We ran DFT (r2SCAN) on the nitrogen-on-oxygen substitutional defect in InGaZnO$_4$ (amorphous, low density, 5.24 g/cm³) (O site, first coordination shell in the undefected structure: 2 Zn (1.86, 1.89 Å) + 1 In (2.05 Å)) (remark: a learned potential made the glass; not checked against measurements, and a related check on crystals missed; one site in one model) and found that its ΔE for filling V_O with ½N$_2$ (q = 0 → -1, E$_F$ = E$_{CBM}$, negative if favorable) is 0.42 eV and its ΔE for filling V_O with ½N$_2$ (q = +2 → -1, E$_F$ = E$_{CBM}$, negative if favorable) is 0.42 eV.